{"formula": "Ta₂CrSi₆", "sg": "C222, #21", "xc": "r2SCAN", "magnetization M [Bohr magnetons per atom]": 0.00}
{"formula": "MgAuIn", "sg": "F4̄3m, #216", "xc": "r2SCAN", "ε2^inter(0.5 eV)": 15, "ε2^inter(0.75 eV)": 25, "ε2^inter(1 eV)": 39, "ε2^inter(1.25 eV)": 27, "ε2^inter(1.5 eV)": 12, "ε2^inter(2 eV)": 4.3}
{"formula": "HfF4·3H2O", "sg": "P21/c", "xc": "r²SCAN+rVV10", "modulus of rigidity [GPa]": 14.4, "Young modulus [GPa]": 37.7, "transverse contraction ratio": 0.31, "volumetric mass density [g/cm^3]": 4.05, "bulk modulus B [GPa]": 27.1, "universal elastic anisotropy (AU)": 4.6}
{"formula": "LaP₂", "sg": "Cc, #9", "xc": "r2SCAN", "modulus of rigidity [GPa]": 42.6, "Young modulus [GPa]": 106, "transverse contraction ratio": 0.25, "volumetric mass density [g/cm^3]": 4.78, "bulk modulus B [GPa]": 70.7, "universal elastic anisotropy (AU)": 0.04, "experiment": "density 4.86 g/cm³ (high-temperature LaAs2 type, single crystal)"}
{"formula": "spinel CoRh₂O₄", "xc": "r²SCAN+U", "11 component of the elastic stiffness tensor in Voigt notation [GPa]": 272, "12 component of the elastic stiffness tensor in Voigt notation [GPa]": 166, "44 component of the elastic stiffness tensor in Voigt notation [GPa]": 67.8}
{"formula": "BaMgTiF₇", "sg": "P2₁/c, #14", "xc": "r²SCAN+U", "modulus of rigidity [GPa]": 29.3, "Young modulus [GPa]": 75.9, "transverse contraction ratio": 0.29, "volumetric mass density [g/cm^3]": 4.28, "bulk modulus B [GPa]": 61.2, "universal elastic anisotropy (AU)": 0.46}
{"formula": "Y₂RhZn", "sg": "P2₁/m, #11", "xc": "r2SCAN", "real dielectric function ε1(633 nm)": -4.4, "ε″(633 nm)": 14}
{"formula": "Ba₃AlO", "sg": "Pm3̄m, #221", "xc": "r²SCAN+rVV10", "site-resolved magnetic moment (Al) [Bohr magnetons]": 0.31}